ZrNbP in Pnma, after r2SCAN structural relaxation, unit cell with b < a < c / r2SCAN + spin-orbit coupling + Boltzmann transport with a constant mean free path (remark: not checked against measurements) / [ρ(B) − ρ(0)]/ρ(0) (orbital, B ⊥ J, mean of three axes, Bλ = 100 T nm) 4.0 % / [ρ(B) − ρ(0)]/ρ(0) (orbital, B ⊥ J, mean of three axes, Bλ = 1000 T nm) 91 % / relative resistivity change from orbital motion in a longitudinal magnetic field, averaged over three axes at Bℓ = 100 T nm 1.2 % / relative resistivity change from orbital motion in a longitudinal magnetic field, averaged over three axes at Bℓ = 1000 T nm 19 %